- In2GeHfO7 (#8): PBEsol theoretical energy band gap 2.31 eV
- Cd2STe (#160): PBE theoretical energy band gap 0.00 eV
- PtPdGeSi (#26), uniaxial [001] strain of +0.8%: revPBE theoretical energy band gap 0.00 eV
- In4PAsSb2 (#160): LDA theoretical energy band gap 0.00 eV
- Bi2ScSbSe2Te4, two-dimensional structure, ε_biax = +6% in plane: GLLB-SC theoretical energy band gap 1.44 eV
- Sr2TiRuO6 (P4/mmm): HSE03 theoretical energy band gap 0.00 eV
- Ge2Si3C3Sn2 (P3m1), +0.5% biaxial strain in the (0001) plane: rev-vdW-DF2 theoretical energy band gap 0.00 eV
- Hg2AuBi (#216): LDA theoretical energy band gap 0.00 eV
- CdZnC4N4S4 (#82), uniaxial [001] strain of +2.4%: HSE06@PBE theoretical energy band gap 4.82 eV
- 2H-tin disulfide (#164), uniaxial [1-100] strain of +1%: LDA theoretical energy band gap 0.97 eV; vs experimental value: unstrained SnS2 (hexagonal, P-3m1): band gap = 2.3 eV
- SnMgO2 (#99): LDA theoretical energy band gap 1.32 eV
- PbBrI, two-dimensional structure: HSE06@PBE theoretical energy band gap 3.44 eV